1. GdFeNi4 (space group Cmmm), (100) surface: DFT (r2SCAN) γ_surf 2.12 J/m2
2. rhombohedral Gd2Al3 (space group R-3m), (0001) face: DFT (r2SCAN) γ_surf 0.72 J/m2
3. PbTe2 (space group P-3m1), (11-22) surface: r²SCAN+rVV10 (remark: perhaps lowered by a distortion) γ_surf 0.20 J/m2
4. tetragonal CaAl4 (space group I4/mmm), (101) face: DFT (r2SCAN) γ_surf 0.85 J/m2
5. tetragonal TmNb2Al4 (space group I4/mmm), (101) face: r²SCAN+rVV10 γ_surf 2.07 J/m2
6. Sillén-type BaBiO2Br (space group Cmcm), (130) face: r²SCAN+rVV10 γ_surf 0.51 J/m2
7. cubic Cu3AsS4 (space group P-43m), (110) face: DFT (r2SCAN) γ_surf 0.31 J/m2
8. trigonal Ti3Ni4Ga2 (space group P-3m1), (01-13) face, no spin: DFT (r2SCAN) γ_surf 2.03 J/m2
9. monoclinic Sc5Se2 (space group C2/c), (11-1) face: DFT (r2SCAN) γ_surf 1.02 J/m2
10. Sc2Ni6Ge (space group C2/m), (201) surface, no spin: DFT (r2SCAN) γ_surf 1.84 J/m2
11. cubic Ba3Bi4O12 (space group Im-3m), (411) face: DFT (r2SCAN) γ_surf 0.84 J/m2
12. CdSb-type ZnSb, (100) face: DFT (r2SCAN) γ_surf 0.42 J/m2
13. AcTe (space group Fm-3m), (100) surface: r²SCAN+rVV10 γ_surf 0.54 J/m2
14. orthorhombic Er2Ni2Au (space group Cmmm), (010) face, no spin: DFT (r2SCAN) γ_surf 1.30 J/m2
15. orthorhombic RbCdAuS2 (space group Pcca), (211) face: DFT (r2SCAN) γ_surf 0.38 J/m2
16. trigonal Cu2Au (space group P-3m1), (0001) face: DFT (r2SCAN) γ_surf 1.11 J/m2
17. Cu3AsSeS3 (space group Cm), (021) surface: DFT (r2SCAN) γ_surf 0.33 J/m2
18. triclinic Fe2Co13 (space group P-1), (120) face: DFT (r2SCAN) γ_surf 2.43 J/m2
19. orthorhombic Ir3Sn4 (space group Pnma), (011) face: DFT (r2SCAN) γ_surf 1.01 J/m2
20. FeSb2Se4 (space group C2/m), (201) surface: r²SCAN+rVV10 γ_surf 0.37 J/m2
21. orthorhombic Ca2Zn5Si (space group Amm2), (011) face: DFT (r2SCAN) γ_surf 0.95 J/m2
22. cubic Zr3In (space group Pm-3m), (111) face: DFT (r2SCAN) γ_surf 1.66 J/m2
23. Ta7Nb8PbC16 (space group P-1), (312) surface: DFT (r2SCAN) γ_surf 1.25 J/m2
24. orthorhombic Mg2Al2O5 (space group Ima2), (501) face: r²SCAN+rVV10 (remark: perhaps lowered by a distortion) γ_surf 1.68 J/m2